Computed values

With HSE06@PBE, we obtain for a sphalerite-type cadmium selenide(110) slab (d_slab = 12.9 Å) a computed electronic band gap of 1.91 eV. As measured, bulk CdSe (sphalerite, F-43m) has a band gap of 1.7 eV (300 K, direct).